Computed values

monoclinic TaHf2Mg3N6 (C2/m) by r²SCAN => Im ε_inter at ħω = 3 eV 0.80, Im ε_inter at ħω = 5 eV 3.5